Computed values

Within r2SCAN+rVV10, Cu$_{3}$WTe$_{4}$ in P$\bar{4}$3m, #215 is found to have a V$_{zz}$ at the Cu nucleus of -2.21 ×10²¹ V/m², a Cu-site field-gradient asymmetry parameter of 0.00, a magnitude of the Cu quadrupole coupling constant of 11.8 MHz, a highest-frequency Cu NQR line of 5.88 MHz, a V$_{zz}$ at the W nucleus of 0.00 ×10²¹ V/m² and a V$_{zz}$ at the Te nucleus of -3.04 ×10²¹ V/m². Within HSE06, Li$_{4}$Ca$_{3}$Cr$_{2}$N$_{6}$ in C2/m, #12 is found to have a calculated direct gap E$_{g}$^dir of 1.24 eV. Ca$_{2}$TiWO$_{6}$ in P2$_{1}$/c, #14 was studied in r2SCAN+U shifted to the HSE06 gap, where its calculated offset of the absorption onset above the band gap equals 0.64 eV, its E$_{onset}$ (direct absorption, α = 10/μm) equals 1.35 eV and its photovoltaic efficiency limit of a 0.5 μm film from direct optical transitions equals 10.5 %. ScMgPd in P$\bar{6}$2m, #189 was studied in r2SCAN, where its shortest Mg–Pd distance equals 2.65 angstrom and its shortest Sc–Pd distance equals 2.90 angstrom. BaLaPdS$_{3}$ in Cmcm, #63 was studied in r2SCAN+rVV10, where its average Bader volume of Ba equals 26.2 Å^3, its average Bader volume of La equals 20.3 Å^3, its average Bader volume of Pd equals 19.6 Å^3 and its average Bader volume of S equals 28.0 Å^3. BaZnGa$_{3}$ in I$\bar{4}$m2, #119 was studied in r2SCAN, where its interband ε$_{2}$ at 3 eV equals 17 and its interband ε$_{2}$ at 5 eV equals 5.8. C$_{2}$H$_{9}$N$_{2}$O$_{5}$PTi in P2$_{1}$/c, #14 was studied in r2SCAN+U+rVV10, where its distance to the convex hull equals 38 meV atom⁻¹ and its ρ$_{calc}$ equals 2.25 g/cc. Within r2SCAN+rVV10, K$_{6}$HBr$_{3}$Cl$_{2}$ in C2/m, #12 is found to have a volume of 32 Å³/atom. Within HSE06, C$_{13}$H$_{7}$F$_{4}$N in Pc, #7 is found to have a calculated direct gap E$_{g}$^dir of 3.15 eV and a calculated electronic band gap E$_{g}$ with SOC included of 3.09 eV. Within r2SCAN, TiW$_{5}$Cr$_{6}$ in Immm, #71 is found to have a mean Bader charge on titanium atoms of 1.23 e, a mean Bader charge on tungsten atoms of -0.39 e and a mean Bader charge on chromium atoms of 0.12 e. AgHI in C2/m was studied in HSE06, where its calculated direct gap E$_{g}$^dir equals 3.25 eV, its calculated electronic band gap E$_{g}$ with SOC included equals 2.93 eV and its calculated E$_{g}$^dir (with SOC) equals 2.93 eV. Within r2SCAN, LaIr$_{3}$Ga$_{2}$ in P6/mmm, #191 is found to have an unscreened Drude plasma energy of 5.50 eV, a smallest eigenvalue of the unscreened plasma frequency tensor of 3.49 eV, a localised surface plasmon Q factor (−ε$_{1}$/ε$_{2}$) for 633 nm light of 0.34, an α$_{s}$ (opaque sample) of 36 %, a luminous transmittance of a 10 nm thick film of 28 % and an average interband ε₂ between 800 and 2500 nm of 38. Within r2SCAN, Ti$_{8}$CuAg$_{3}$ in P4/mmm, #123 is found to have an E$_{f}$ of -0.1 eV per atom. La6CoGa3 in P21/c was studied in r2SCAN, where its net spin moment equals 0.0 μB per atom. BaCd$_{2}$As$_{2}$S$_{6}$ in Cmce, #64 was studied in r2SCAN+rVV10, where its ΔE(VB1–VB2) equals 0.00 eV. TiNbTe4 in P2/m was studied in r2SCAN+rVV10, where its Ti 3d PDOS at E$_{F}$ (states/eV/Ti atom) equals 1.14, its Nb 4d PDOS at E$_{F}$ (states/eV/Nb atom) equals 1.39, its Te 5s PDOS at E$_{F}$ (states/eV/Te atom) equals 0.009 and its Te 5p PDOS at E$_{F}$ (states/eV/Te atom) equals 0.21. Within r2SCAN, Nb$_{3}$W$_{3}$Mo$_{2}$ in Immm, #71 is found to have a Nb 4d PDOS at E$_{F}$ (states/eV/Nb atom) of 0.42, a W 5d PDOS at E$_{F}$ (states/eV/W atom) of 0.33 and a Mo 4d PDOS at E$_{F}$ (states/eV/Mo atom) of 0.34. SrPd$_{2}$P$_{2}$ in P4/mmm, #123 was studied in r2SCAN, where its average Bader volume of Sr equals 16.9 Å^3, its average Bader volume of Pd equals 18.3 Å^3 and its average Bader volume of P equals 18.0 Å^3. Within r2SCAN, NdPS in Pnma, #62 is found to have a Nd 5d PDOS per atom integrated over occupied states of 1.9, a P 3p PDOS per atom integrated over occupied states of 3.5, a S 3p PDOS per atom integrated over occupied states of 4.7 and a sulfur 3p band centre (filled states only, valence band top at zero) of -2.63 eV. SrCuF$_{4}$ in Cmc2$_{1}$, #36 was studied in r2SCAN+U, where its distance to the convex hull equals 35 meV atom⁻¹ and its ρ$_{calc}$ equals 4.62 g/cc. Within r2SCAN, LiLa$_{3}$GeS$_{7}$ in P6$_{3}$, #173 is found to have a La 5d PDOS per atom integrated over occupied states of 1.7, a La 4f PDOS per atom integrated over occupied states of 0.2, a lanthanum 4f band centre (filled states only, valence band top at zero) of -1.36 eV, a Ge 4s PDOS per atom integrated over occupied states of 1.2, a germanium 4s band centre (filled states only, valence band top at zero) of -9.96 eV and a Ge 4p PDOS per atom integrated over occupied states of 2.2. Within r2SCAN, Sr$_{2}$MgAu$_{3}$Zn$_{4}$ in P$\bar{4}$m2, #115 is found to have a ħω_p of 5.10 eV, a root mean square (RMS) electron velocity on the Fermi surface of 6.59 ×10⁵ m/s, a bulk resistivity × electron mean free path of 13.5 ×10⁻¹⁶ Ω m², a ħω_p,min of 3.56 eV, a ħω_p (max) of 5.72 eV and a ρ$_{0λ}$ along the best axis of 10.7 ×10⁻¹⁶ Ω m². Within r2SCAN, Sc$_{4}$NiC$_{2}$Bi in P$\bar{6}$m2, #187 is found to have an electronic density of states at the Fermi level N(E$_{F}$) of 0.35 per eV per atom. Within r2SCAN+rVV10, KCuCdS2 in P2/c is found to have an effective mass of holes at 3° to the bc-plane normal of 0.88 mₑ, a b-axis hole mass m$_{h}$,b of 1.4 mₑ and a hole mass 3° off the c-axis of 3.0 mₑ. Li$_{3}$CuF$_{7}$ in Cm, #8 was studied in r2SCAN shifted to the HSE06 gap, where its long-wavelength refractive index equals 2.52, its high-frequency relative permittivity equals 6.33, its n at 589 nm equals 1.70, its zero-frequency electronic birefringence Δn(0) equals 1.385, its birefringence at 589 nm equals 0.440 and its E$_{onset}$ (direct absorption, α = 1/μm) equals 0.99 eV. HfZr$_{5}$Rh$_{6}$ in C2/m, #12 was studied in r2SCAN, where its electronic density of states at the Fermi level N(E$_{F}$) equals 0.42 per eV per atom. Hf$_{3}$Mn$_{2}$Rh in P4/mmm, #123 was studied in r2SCAN, where its μ$_{0M}$ equals 0.083 T and its spin polarization at the Fermi level equals -64 %. Ba$_{5}$Au$_{2}$Sn in I4/mcm, #140 was studied in r2SCAN, where its C$_{11}$ equals 37.6 GPa, its C$_{12}$ equals 20.8 GPa, its C$_{13}$ equals 18.1 GPa, its C$_{33}$ equals 29.5 GPa, its C$_{44}$ equals 7.6 GPa and its C$_{66}$ equals 9.8 GPa. Within r2SCAN + spin-orbit coupling, Cu2MnSnTe2Se2 in C2 is found to have a magnetic anisotropy constant K of 0.13 MJ/m³ and a magnetocrystalline anisotropy energy of 0.17 meV per magnetic atom. FrNiGaF$_{6}$ in Imma, #74 was studied in r2SCAN+U, where its largest spin magnetic moment in an atom-centered sphere equals 1.75 μB, its mean spin splitting ⟨ΔE$_{s}$⟩ of the filled bands (topmost 1 eV) equals 0.010 eV, its splitting between spin-up and spin-down bands averaged over the bottom 1 eV of empty states equals 0.031 eV and its total energy of the lowest non-AM ordering minus that of the lowest AM ordering equals 0.3 meV per magnetic atom. Within r2SCAN, Rb$_{3}$Cd$_{2}$SnF$_{9}$ in P$\bar{3}$m1, #164 is found to have an E$_{f}$ of -2.7 eV per atom. Zr$_{5}$Pb$_{3}$Si in P6$_{3}$/mcm, #193 was studied in r2SCAN, where its shortest Zr–Si distance equals 2.68 angstrom, its closest Zr–Zr contact distance equals 2.97 angstrom and its shortest Zr–Pb distance equals 3.04 angstrom.